- the fourth transition state in the aqueous cleavage of the Zr-O bond of ZrF3-OSi(OH)3 (a cluster model of a silicate of Zr) by HF2⁻, 3 further explicit waters, etchant at 1 mol/L, a path on which the metal first binds the new group; at this point: Zr-O breaks: ωB97M-V/SMD//B3LYP-D4 Zr(central)–O(leaving) Wiberg index 0.13, intrinsic atomic orbital (IAO) charge on the Zr center 1.89 e, intrinsic atomic orbital (IAO) charge of the departing oxygen -0.90 e